Within LDA, RbPBr6 (C2/m) (biaxial ε∥ = +3%, (001) plane) is found to have a mean atomic volume of 31.4 Å³/atom.